Simulation summary

At the LAK on r²SCAN geometries level, an O atom (bonded to 1 In, 1 Ga and 1 Zn; 2.68 Å from the defect) at an O vacancy holding one H (charge +1; as H on metal; the missing O was bonded to 1 In, 1 Ga and 2 Zn; nearest metals Zn at 1.9 Å, Zn at 1.9 Å, In at 2.2 Å, Ga at 2.5 Å and Ga at 3.6 Å) in non-crystalline In–Ga–Zn oxide with [In]:[Ga]:[Zn] = 1:4:1 (remark: such values missed their lab check; a learned potential made the glass) shows a ¹⁷O QCC (C_Q) of 3.97 MHz.

At the r²SCAN level, an O atom (bonded to 2 Ga and 1 Zn; 3.52 Å from the defect) at interstitial H (charge -1; as H on metal; nearest metals Ga at 1.6 Å, Zn at 2.2 Å, Ga at 2.5 Å, Zn at 2.9 Å and Zn at 3.0 Å) in a-GaZnO (Ga:Zn = 1:1) (remark: such values missed their lab check; a learned potential made the glass; usually not the lowest form at this charge; the sign means little, as η is near 1) shows a ¹⁷O QCC (C_Q) of 5.13 MHz and a η (EFG) of 0.97.

According to r²SCAN, an O atom (bonded to 2 Ga and 1 Zn; 3.48 Å from the defect) at an O vacancy (charge 0; the missing O was bonded to 3 Ga and 1 Zn; nearest metals Ga at 1.6 Å, Ga at 1.8 Å, Ga at 2.1 Å, Zn at 2.7 Å and Ga at 3.5 Å) in amorphous Ga-Zn oxide (Ga:Zn = 5:1) (remark: such values missed their lab check; a learned potential made the glass) has a ¹⁷O QCC (C_Q) of 6.25 MHz and a η (EFG) of 0.39.

At the LAK on r²SCAN geometries level, an O atom (bonded to 2 In and 2 Zn; 3.85 Å from the defect) at an O vacancy holding one H (charge -1; as H on metal; the missing O was bonded to 2 In, 1 Ga and 1 Zn; nearest metals In at 1.7 Å, Zn at 2.2 Å, Ga at 2.3 Å, In at 3.1 Å and Ga at 3.4 Å) in non-crystalline In–Ga–Zn oxide with [In]:[Ga]:[Zn] = 2:3:1 (remark: such values missed their lab check; a learned potential made the glass; it may ionize in a larger cell; metals trap two of the electrons, and in HSE06 such forms are almost never as stable as charge +1) shows a ¹⁷O QCC (C_Q) of 1.96 MHz.

At the LAK on r²SCAN geometries level, an O atom (bonded to 2 In and 2 Zn; 2.96 Å from the defect) at an O vacancy with one H 3.3 Å away (charge -1; as H on metal; the missing O was bonded to 3 In and 1 Zn; the metals nearest to the vacant site are In at 1.8 Å, In at 1.9 Å, In at 2.0 Å, In at 3.4 Å and In at 3.5 Å) in a-InZnO (In:Zn = 2:1) (remark: such values missed their lab check; a learned potential made the glass; metals trap two of the electrons, and in HSE06 such forms are almost never as stable as charge +1; the sign means little, as η is near 1) shows a ¹⁷O QCC (C_Q) of 2.70 MHz.

At the HSE06 on r²SCAN geometries level, an O atom (bonded to 3 In and 1 Ga; 2.63 Å from the defect) at an O vacancy holding one H (charge +1; as H on metal; the missing O was bonded to 3 In and 1 Ga; nearest metals In at 2.1 Å, Ga at 2.2 Å, In at 2.2 Å, In at 2.5 Å and In at 3.4 Å) in a-InGaO (In:Ga = 3:1) (remark: such values missed their lab check; a learned potential made the glass) shows a ¹⁷O QCC (C_Q) of -2.29 MHz.

According to HSE06 on r²SCAN geometries, an O atom (bonded to 2 In and 1 Ga; 3.78 Å from the defect) at interstitial H (charge -1; as H on metal; nearest metals Ga at 1.5 Å, Ga at 2.2 Å, Ga at 2.6 Å, Ga at 3.2 Å and Ga at 3.3 Å) in a-InGaO (In:Ga = 1:5) (remark: such values missed their lab check; a learned potential made the glass; usually not the lowest form at this charge) has a ¹⁷O QCC (C_Q) of 5.99 MHz.

At the HSE06 on r²SCAN geometries level, an O atom (bonded to 1 In and 2 Ga; to 2 In and 1 Ga without the defect; 1.54 Å from the defect) at an O vacancy (charge +2; the missing O was bonded to 3 Ga; nearest metals Ga at 2.1 Å, Ga at 2.4 Å, Ga at 2.5 Å, In at 3.2 Å and Ga at 3.3 Å) in a-InGaO (In:Ga = 1:2) (remark: such values missed their lab check; a learned potential made the glass) shows a ¹⁷O QCC (C_Q) of 5.29 MHz.

According to r²SCAN with semicore states, an O atom (bonded to 2 Ga and 1 Zn at 1.82 to 1.99 Å) in amorphous In-Ga-Zn oxide (In:Ga:Zn = 3:2:1) (defect-free, quenched sample 8) (remark: such values missed their lab check; a learned potential made the glass) has a ¹⁷O QCC (C_Q) of 5.30 MHz.

According to r²SCAN, an O atom (bonded to 2 In and 1 Ga; to 1 In and 2 Ga without the defect; 1.95 Å from the defect) at an O vacancy (charge +2; the missing O was bonded to 4 In; nearest metals In at 2.1 Å, In at 2.2 Å, In at 2.2 Å, In at 2.2 Å and Ga at 3.4 Å) in a-InGaO (In:Ga = 1:1) (remark: such values missed their lab check; a learned potential made the glass) has a ¹⁷O QCC (C_Q) of 4.93 MHz and a η (EFG) of 0.58.

According to r²SCAN, an O atom (bonded to 2 In and 2 Zn; 2.93 Å from the defect) at an O vacancy (charge 0; the missing O was bonded to 1 In and 3 Zn; nearest metals Zn at 1.3 Å, Zn at 1.5 Å, Zn at 2.1 Å, In at 2.6 Å and In at 3.4 Å) in a-InZnO (In:Zn = 1:5) (remark: such values missed their lab check; a learned potential made the glass; includes a lasting rearrangement of the glass) has a ¹⁷O QCC (C_Q) of 1.48 MHz and a η (EFG) of 0.20.

According to HSE06 on r²SCAN geometries, an O atom (bonded to 3 In and 1 Ga; 3.97 Å from the defect) at interstitial H (charge -1; as H on metal; nearest metals In at 1.8 Å, Zn at 2.5 Å, Ga at 2.9 Å, In at 3.1 Å and Ga at 3.1 Å) in a-InGaZnO$_4$ cooled at a rate of 3 × 10¹² K/s (remark: such values missed their lab check; a learned potential made the glass; usually not the lowest form at this charge; includes a lasting rearrangement of the glass) has a ¹⁷O QCC (C_Q) of 2.48 MHz.

At the LAK on r²SCAN geometries level, an O atom (bonded to 4 In; 3.44 Å from the defect) at an O vacancy holding two H (charge 0; as two H on metals; the missing O was bonded to 3 In; nearest metals In at 2.2 Å, In at 2.3 Å, In at 2.4 Å, In at 3.2 Å and In at 3.2 Å) in amorphous In2O3 (remark: such values missed their lab check; a learned potential made the glass) shows a ¹⁷O QCC (C_Q) of -2.27 MHz.

At the LAK on r²SCAN geometries level, an O atom (bonded to 1 Ga and 2 Zn; to 2 Ga and 2 Zn without the defect; 2.33 Å from the defect) at an O vacancy holding one H (charge -1; as H on metal; the missing O was bonded to 1 Ga and 3 Zn; nearest metals Ga at 1.6 Å, Zn at 1.7 Å, Zn at 2.1 Å, Zn at 2.2 Å and Zn at 3.0 Å) in a-GaZnO (Ga:Zn = 1:5) (remark: such values missed their lab check; a learned potential made the glass; it may ionize in a larger cell; metals trap two of the electrons, and in HSE06 such forms are almost never as stable as charge +1) shows a ¹⁷O QCC (C_Q) of 2.93 MHz.

At the r²SCAN with semicore states level, an O atom (bonded to 2 In and 1 Ga at 1.79 to 2.13 Å) in a-InGaO (In:Ga = 2:1) (pristine, quenched model 3) (remark: such values missed their lab check; a learned potential made the glass) shows a ¹⁷O QCC (C_Q) of 5.10 MHz.

At the r²SCAN level, an O atom (bonded to 2 Ga and 1 Zn; 2.85 Å from the defect) at interstitial H (charge -1; as H on metal; nearest metals Ga at 1.6 Å, Ga at 2.0 Å, Ga at 2.5 Å, Ga at 3.1 Å and Zn at 3.4 Å) in amorphous Ga-Zn oxide (Ga:Zn = 2:1) (remark: such values missed their lab check; a learned potential made the glass; usually not the lowest form at this charge) shows a ¹⁷O QCC (C_Q) of 4.49 MHz and a η (EFG) of 0.59.